With r2SCAN ΔSCF on r2SCAN+rVV10 geometries, we obtain for a C atom (bonded to 2 O and C) of intact adsorbed acetic acid on clean Cu(111) (coverage 1.14 per nm²) a core-level C 1s binding energy (from the Fermi level, calibrated to one measured line) of 287.87 eV.
Calculations on an In atom (bonded to 6 O; to 5 O without the defect; 2.41 Å from the defect) at interstitial H (charge +1; as a hydroxyl; nearest metals Zn at 2.3 Å, Zn at 2.4 Å, In at 2.4 Å, Zn at 2.4 Å and In at 2.8 Å) in amorphous ternary oxide containing indium and zinc in a mole ratio of 1 to 2 with DFT-r2SCAN (remark: not checked against measurements; a learned potential made the glass; without the cell's charged background, about 0.2 eV higher per unit of positive charge; with the core hole its sign may differ) yield an initial-state In 1s binding-energy shift (relative to its element's mean in the defect-free film) of 0.08 eV and an initial-state In 1s binding-energy shift (relative to the same atom without the defect) of 0.27 eV.
With harmonic transition-state theory on rev-vdW-DF2, we obtain for the reaction IrCl3* + B* → IrCl2* + BCl* on Ir(111) (remark: this method missed its lab check on barriers) a log10 of the forward rate constant in s⁻¹ (200 °C, per site at unit coverages) of 6.5, a log10 of the forward rate constant in s⁻¹ (300 °C, per site at unit coverages) of 7.6 and a log10 of the forward rate constant in s⁻¹ (400 °C, per site at unit coverages) of 8.4.
With rev-vdW-DF2//r2SCAN+rVV10, we obtain for ZnEt2 adsorbed on Ge(100)-(2×1), with one OH and one H on each dimer, and every OH on the same side of the row (coverage 0.78 per nm², reacted: split into ZnC2H6O (with OH from the surface, on O) and C2H5 (on Ge), 1 Zn-C bond opened) (remark: not checked against measurements; other products may be lower) a reactive adsorption energy from the gas (negative if exothermic) of -1.34 eV.
With ωB97M-V/SMD//B3LYP-D4, we obtain for the second intermediate in the aqueous cleavage of the Si-O bond of Si(OH)3-OPO(OH)2 (a cluster model of phosphosilicate glass) by water (helped by H3PO4) (3 further explicit waters, etchant at 1 mol/L, associative path; at this point: adduct) a Si-O Wiberg bond order (bond to the leaving group) of 0.48, an intrinsic atomic orbital charge on the central Si of 1.88 e and an intrinsic atomic orbital charge on the leaving O of -0.98 e.
Calculations on the elementary step CH2N(C)CH2* → CH2NC* + CH2* on Ni-terminated δ-phase Ni2Si(100) (b < a < c setting) with rev-vdW-DF2 (remark: not checked against measurements) yield a reaction energy (each species adsorbed separately) of -0.22 eV.
Calculations on CH3C(O)O* + O* -> CH2C(O)O* + OH* on Ru (10-15) with rev-vdW-DF2 (remark: the barrier may be too low, as DFT didn't follow the whole path) yield a C-H distance in the transition state (breaking bond) of 1.63 Å, a H-O distance in the transition state (forming bond) of 1.11 Å, a magnitude of the transition state's imaginary frequency (rigid slab) of 606 cm-1, a net Bader charge on the adsorbate in the transition state of -1.49 e and a zero-point correction to the forward barrier of -0.15 eV.
Calculations on (Ga, Ta)-codoped t-Hf0.5Zr0.5O2 (P42/nmc) with dopants on 12.5% and 12.5% of cation sites, respectively (stress-free, one quasi-random Hf12Zr12Ga4Ta4O64 cell) with r2SCAN+rVV10 (remark: the tetragonal cell is distorted, and is tetragonal only on average; the cell is held, and may deform if free) yield an effective polar phonon frequency of 212 cm-1.
With HSE06 on r2SCAN geometries, we obtain for a Zn atom (bonded to 4 O; 3.42 Å from the defect) at an O vacancy holding one H (charge +1; as H on metal; the missing O was bonded to 2 In, 1 Ga and 1 Zn; nearest metals Ga at 2.0 Å, In at 2.3 Å, Zn at 2.3 Å, In at 2.4 Å and Zn at 3.3 Å) in a-InGaZnO4 (remark: such values missed their lab check; a learned potential made the glass) a quadrupole coupling C_Q of ⁶⁷Zn of 20.6 MHz.
Calculations on an isolated slab with 3 metal-atom layers built from bulk antipolar Pbca Hf0.5Zr0.5O2 in the (100) orientation (indexed on a 10.0 × 5.2 × 5.1 Å cell, Hf and Zr in alternate planes, bare) with r2SCAN+rVV10 (remark: not checked against measurements) yield an energy of the crystal that it was cut from relative to the bulk monoclinic (P21/c) phase of 21.6 meV per cation.
Calculations on the ligand transfer F* + Hacac → acac* + HF, which hands acac to a top Sc atom (originally bonded to 5 F) on ScF3(100) at its fivefold site (1.62 nm² cell) with rev-vdW-DF2//r2SCAN+rVV10 (remark: not checked against measurements) yield an adsorption energy before reaction (negative if bound) of -1.62 eV, a reaction energy (from the separated reactants to the separated products) of -0.71 eV, a reaction energy (from the separated reactants to the adsorbed products, before desorption) of -1.53 eV and a desorption energy of the gaseous product of 0.81 eV.
Calculations on a freestanding NW (wire axis ∥ [100], D = 0.76 nm) of orthorhombic TiSi in Pnma, no. 62 (20 atoms per repeat, as Ti10Si10) with PBEsol on rescaled r2SCAN geometries (remark: functionals differ widely on its moments) yield a density of states at the Fermi level (broadened, with the Fermi level inside its gap) of 0.644 states/(eV atom).
Calculations on wurtzite Al0.83Sc0.17N doped with 8.33% Lu on the cation sites (stress-free, one quasi-random Al36Sc8Lu4N48 cell, uniform polarization reversal through the layered hexagonal structure) with r2SCAN+rVV10 yield a volume per cation site (at the transition state) of 21.66 Å³, a c/a ratio (at the transition state) of 1.280 and a calculated band gap (at the transition state) of 2.27 eV.
With DFT-r2SCAN, we obtain for a stack of SiO2 on Si0.75Ge0.25(110) strained to Si (interface 2) (remark: one small model of the interface; the same calculation in HSE06 missed its lab check) a valence band offset (VBM of Si0.75Ge0.25 less that of amorphous SiO2) of 3.27 eV and a conduction band offset (CBM of amorphous SiO2 less that of Si0.75Ge0.25) of 2.55 eV.
Calculations on the reaction O-H* + MoO2Cl2 → O-MoO2Cl* + HCl at a full inhibitor layer of dichlorodimethylsilane (bound by SiMe2Cl2 + H* → SiC2H6Cl* + HCl; 3.6 per nm²) on a-Al2O3 slab with 7.2 surface OH per nm² (1.11 nm² cell) with r2SCAN+rVV10 (remark: one patch of a glass that a learned potential made; the slab has a lower form) yield a Bader charge of the reacting O atom at the transition state of -1.36 e, a Bader charge of the reacting H atom at the transition state of 0.40 e, a Bader charge of the reacting Mo atom at the transition state of 2.60 e and a Bader charge of the reacting Cl atom at the transition state of -0.41 e.
Calculations on the reaction SiCl2(g) + H* → SiHCl2* (insertion in a surface bond) at a surface Si atom on Si(001)-(2×1):H at an in-plane strain of −3.0% (2.22 nm² cell) with transition-state theory on r2SCAN+rVV10 (remark: not checked against measurements) yield a log10 of the rate of crossing the barrier in s⁻¹ (from the gas at 1 Torr, per free site, 400 °C) of 1.2, a log10 of the rate of crossing the barrier in s⁻¹ (from the gas at 1 Torr, per free site, 600 °C) of 1.3, a log10 of the rate of crossing the barrier in s⁻¹ (from the gas at 1 Torr, per free site, 800 °C) of 1.4, a log10 of the rate of crossing the barrier in s⁻¹ (from the gas at 1 Torr, per free site, 1000 °C) of 1.5, a log10 of the rate constant of crossing the barrier in s⁻¹ (from the adsorbed state, 400 °C) of 8.8 and a log10 of the rate constant of crossing the barrier in s⁻¹ (from the adsorbed state, 600 °C) of 9.7.
Calculations on the gas-phase dissociation HfCl3(OPh) → HfCl2(OPh) + Cl with ωB97M-V//ωB97X-D3(BJ) (remark: not checked against measurements) yield a bond dissociation energy at 0 K of 5.29 eV.
With DFT-r2SCAN, we obtain for InGaZnO4 (R3m) with Lu on 6.25% of the Zn sites (7.7×10²⁰ cm⁻³) (crystal with Ga and Zn in separate layers, periodic array of neutral dopants, at the undoped r2SCAN lattice, no spin-orbit coupling) (remark: not checked against measurements) a Fermi level above the conduction band edge (undoped host with as many electrons in jellium) of 1.003 eV.
Calculations on an O atom (bonded to 3 In at 2.07 to 2.18 Å; 2.2 Å from the defect's centre; 4.3 Å into the amorphous InGaZnO4 from the interface) at an O vacancy (charge +2; 5.2 Å into the amorphous InGaZnO4 from the interface) in a stack of amorphous HfO2 on amorphous InGaZnO4 with PBEsol ΔSCF on HSE06 geometries (remark: atoms' shifts narrowly missed their lab check; one small model of the interface; includes a wider rearrangement of the stack; atoms move off their sites) yield a core-level O 1s binding-energy shift (relative to the same atom without the defect) of 0.27 eV, an initial-state part of the O 1s shift (relative to the same atom without the defect) of 0.39 eV and a final-state (screening) part of the O 1s shift (relative to the same atom without the defect) of -0.12 eV.
With DFT-r2SCAN, we obtain for an In atom (neighbours O at 2.09, 2.10, 2.12, 2.16 and 2.20 Å; nearest metal Zn at 3.01 Å; 4.8 Å from the defect) at an O vacancy (charge +1; the missing O was bonded to 2 Ga and 1 Zn; nearest metals Ga at 1.6 Å, Ga at 1.9 Å, Zn at 2.1 Å, Zn at 3.0 Å and In at 3.2 Å) in amorphous indium gallium zinc oxide with an atomic ratio of In:Ga:Zn = 2:1:2 (remark: not checked against measurements; a learned potential made the glass; this method's Ga and In couplings were 30 to 70% too small in two measured radicals; the isotropic part lacks core polarization; this form is never the stable one in HSE06) an isotropic ¹¹⁵In hyperfine coupling of 59.5 MHz, a principal ¹¹⁵In hyperfine value (smallest in size) of 56.3 MHz, a principal ¹¹⁵In hyperfine value (middle in size) of 56.9 MHz and a principal ¹¹⁵In hyperfine value (largest in size) of 65.2 MHz.
With HSE06-D3(BJ)//r2SCAN+rVV10, we obtain for the etch step (*O)3SiH + HF(g) + HF(g) → (*O)2SiHF + *OH + HF(g) (HF breaking the Si-O back bond, with a second HF as the proton's relay) on α-cristobalite SiO2(101) with 4.9 Si-H per nm² (1.63 nm² cell) a lowest unoccupied level of the slab (after the step, with any gaseous product gone, relative to vacuum) of -0.65 eV.
With r2SCAN-D4//rev-vdW-DF2, we obtain for solid C12H26Br2N2Si (SMILES CC1C(C)N(C(C)(C)C)[Si](Br)(Br)N1C(C)(C)C) (molecular crystal, space group P21/c, 4 formula units per primitive cell, an ordered model of a disordered crystal) (remark: the same calculation in rev-vdW-DF2 missed its lab check on differences between like compounds) a static sublimation energy (no vibrations) of 86.1 kJ/mol, a sublimation enthalpy at 298 K (estimated as the static energy minus 2RT) of 81.1 kJ/mol and a D4 dispersion part of the static sublimation energy of 61.2 kJ/mol.
Calculations on an O atom (in ClMoO2; bonded to Mo, and to W of the surface; one of 2 alike) of reacted MoO2Cl2 (split into ClMoO2 (on W) and Cl (on W)) on bare W(110) (coverage 0.88 per nm²) with RPBE ΔSCF on r2SCAN+rVV10 geometries (remark: not checked against measurements; other products may be lower) yield a core-level O 1s binding-energy shift (relative to O bonded to Mo in gaseous MoO2Cl2, after adding the adsorbate-free surface's work function) of -3.53 eV.
Calculations on the gas-phase reaction Mg(NEt2)2 → MgH(NEt2) + EtN=CHMe with PBE0-D3(BJ) (remark: not checked against measurements) yield a reaction enthalpy at 298 K of 138.6 kJ/mol and a reaction entropy at 298 K and 1 bar of 180 J/(mol K).